* monoclinic hafnium dioxide, La–Li defect pair (La(Hf)–Liᵢ), charge +1, spin 1/2, about C1 symmetry, nucleus: O with 1 O at 2.13 Å and 4 Hf at 2.18 to 2.73 Å, with the most spin: r2SCAN on HSE06 geometries (remark: in a test radical the isotropic part was over 25% off the all-electron value) isotropic ¹⁷O hyperfine coupling a -98.8 MHz, axial ¹⁷O hyperfine coupling b (A∥ = a + 2b) -89.3 MHz